Computed values

An O atom (bonded to 2 Ga and 1 Zn; 2.78 Å from the defect) at an O vacancy (charge +2; the missing O was bonded to 2 Ga and 1 Zn; nearest metals Ga at 2.3 Å, Ga at 2.8 Å, Zn at 3.4 Å and In at 4.0 Å) in low-density a-InGaZnO<sub>4</sub> model with ρ = 5.24 g·cm⁻³ was studied in r2SCAN (remark: such values missed their lab check; a learned potential made the glass), where its C_Q(¹⁷O) equals -4.79 MHz and its quadrupole asymmetry parameter η equals 0.86.